DFT results

optB86b-vdW gives PtSiS (space group P213, #198) a formation energy of -0.7 eV/atom.
r2SCAN gives Pd3Pt2In3 (space group Cmmm, #65) a formation energy of -0.6 eV/atom.
In experiments on Pd2Si (P-62m), the formation enthalpy is -240 kJ/mol (298 K). r2SCAN predicts that Pd2Si (space group I4/mmm, #139) has a formation energy of -0.6 eV/atom.
r2SCAN+rVV10 predicts that Zr3Mo3Sb4Te10 (space group R3m, #160) has a formation energy of -0.5 eV/atom.
HSE06 predicts that ZnInGaO4 (space group Imma, #74) has a formation energy of -1.7 eV/atom.
vdW-DF-cx predicts that TiMo2N2 (space group R-3m, #166) has a formation energy of -1.0 eV/atom.
r2SCAN+U predicts that Li3CrF6 (space group P21/c) has a formation energy of -3.1 eV/atom.
PBEsol predicts that Ca2Sc3N4 (space group R-3m, #166) has a formation energy of -1.6 eV/atom.
HSE06 gives Ag3Ir7S12 (space group C2/m, #12) a formation energy of -0.4 eV/atom.
r2SCAN predicts that Ra2SiO4 (space group P-3m1, #164) has a formation energy of -3.1 eV/atom.
r2SCAN+rVV10 gives β-NaFeO2-type MgSnN2 a formation energy of -0.6 eV/atom.
r2SCAN predicts that Ti4MoN4 (space group I4/m) has a formation energy of -1.6 eV/atom.